DFT results

We ran r2SCAN meta-GGA on tetragonal Cu1 O1 (I4/m) (600 K) and found that its median mean free path (MFP) of heat-conducting phonons is 42 nm, its median speed of heat-carrying phonons is 2.9 km/s and its median phonon lifetime (heat-carrying modes) is 12 ps.

We ran r2SCAN meta-GGA on Hf3AlN (Cmcm) (at 300 K) and found that its median mean free path (MFP) of heat-conducting phonons is 73 nm, its median speed of heat-carrying phonons is 2.0 km/s and its median phonon lifetime (heat-carrying modes) is 42 ps.

When tetragonal Ba1 F1 Mg1 P1 (P4/nmm) (600 K) is calculated with r2SCAN meta-GGA, the median mean free path (MFP) of heat-conducting phonons is 9.1 nm, the median speed of heat-carrying phonons is 2.3 km/s and the median phonon lifetime (heat-carrying modes) is 5.1 ps.

When monoclinic As1 Br1 S1 (P2$_{1}$/c) (600 K) is calculated with r2SCAN+rVV10, the median mean free path (MFP) of heat-conducting phonons is 4.7 nm, the median speed of heat-carrying phonons is 1.4 km/s and the median phonon lifetime (heat-carrying modes) is 3.2 ps.

We ran r2SCAN+U on Mn2(AsO4)(OH) (Pnnm) (at 300 K) and found that its median mean free path (MFP) of heat-conducting phonons is 21 nm, its median speed of heat-carrying phonons is 2.5 km/s and its median phonon lifetime (heat-carrying modes) is 7.4 ps.

We ran r2SCAN+rVV10 on K4ZrTe4 (P42/nmc) (at 300 K) and found that its median mean free path (MFP) of heat-conducting phonons is 21 nm, its median speed of heat-carrying phonons is 1.1 km/s and its median phonon lifetime (heat-carrying modes) is 14 ps.

We ran r2SCAN+rVV10 on tetragonal Cd1 Se4 Zn3 (P$\bar{4}$m2) (300 K) and found that its median mean free path (MFP) of heat-conducting phonons is 95 nm, its median speed of heat-carrying phonons is 2.0 km/s and its median phonon lifetime (heat-carrying modes) is 49 ps.

We ran r2SCAN meta-GGA on Bi6SeO12 (R-3) (at 300 K) and found that its median mean free path (MFP) of heat-conducting phonons is 12 nm, its median speed of heat-carrying phonons is 1.9 km/s and its median phonon lifetime (heat-carrying modes) is 5.7 ps.

We ran r2SCAN+rVV10 on monoclinic S1 Se1 Si1 (P2$_{1}$/c) (300 K) and found that its median mean free path (MFP) of heat-conducting phonons is 21 nm, its median speed of heat-carrying phonons is 1.9 km/s and its median phonon lifetime (heat-carrying modes) is 11 ps.

When HfSnS3 (Pnma) (at 600 K) is calculated with r2SCAN+rVV10, the median mean free path (MFP) of heat-conducting phonons is 9.5 nm, the median speed of heat-carrying phonons is 1.7 km/s and the median phonon lifetime (heat-carrying modes) is 4.5 ps.

We ran r2SCAN meta-GGA on orthorhombic Cu1 S3 Sc1 Sr1 (Cmcm) (300 K) and found that its median mean free path (MFP) of heat-conducting phonons is 14 nm, its median speed of heat-carrying phonons is 2.8 km/s and its median phonon lifetime (heat-carrying modes) is 6.0 ps.

We ran r2SCAN+rVV10 on orthorhombic As1 Au1 S1 (Pca2$_{1}$) (600 K) and found that its median mean free path (MFP) of heat-conducting phonons is 46 nm, its median speed of heat-carrying phonons is 2.1 km/s and its median phonon lifetime (heat-carrying modes) is 22 ps.

When monoclinic Al4 B2 Co1 O10 (P2$_{1}$/c) (300 K) is calculated with r2SCAN+U, the median mean free path (MFP) of heat-conducting phonons is 51 nm, the median speed of heat-carrying phonons is 5.5 km/s and the median phonon lifetime (heat-carrying modes) is 9.1 ps.

When trigonal Ga3 O14 Si2 Sr3 Ta1 (P321) (300 K) is calculated with r2SCAN meta-GGA, the median mean free path (MFP) of heat-conducting phonons is 12 nm, the median speed of heat-carrying phonons is 2.5 km/s and the median phonon lifetime (heat-carrying modes) is 6.0 ps.

When monoclinic Ge1 K1 S4 Y1 (P2$_{1}$) (300 K) is calculated with r2SCAN+rVV10, the median mean free path (MFP) of heat-conducting phonons is 16 nm, the median speed of heat-carrying phonons is 2.3 km/s and the median phonon lifetime (heat-carrying modes) is 6.3 ps.

We ran r2SCAN+rVV10 on triclinic In2 Mn1 S3 Se1 (P1) (300 K) and found that its median mean free path (MFP) of heat-conducting phonons is 91 nm, its median speed of heat-carrying phonons is 2.1 km/s and its median phonon lifetime (heat-carrying modes) is 41 ps.